Calculated properties

Calculations on Br diffusing interstitially in CoSi [No. 198] (on the way Br takes a site of Co and pushes that atom out, at the highest saddle for diffusion in three dimensions, Br next to 2 Co and 3 Si, host Co/Si displaced off the lattice sites) with r²SCAN yield a lowest of the three local vibrational mode energies of Br (host atoms fixed) of 29 meV, a Br LVM energy (middle of 3 modes, fixed host) of 30 meV and a ħω_max of the three Br modes (fixed host) of 45 meV.
With r²SCAN, we obtain for Br at an interstitial site in W [No. 223] (energetically preferred site, Br with 5 neighboring W) a lowest of the three local vibrational mode energies of Br (host atoms fixed) of 38 meV, a Br LVM energy (middle of 3 modes, fixed host) of 38 meV and a ħω_max of the three Br modes (fixed host) of 38 meV.